DFT results

Compound, Method, Energy after the jump minus energy before [eV], Migration energy barrier [eV]
"Si hopping along Si⁰-Si³⁺-O at a Si(110)/SiO2 interface, model D (entry 18: Si-Si 2.36 Å, Si-O-Si 129°) at +3.0% strain", PET-MAD (a learned potential), 0.536, 1.24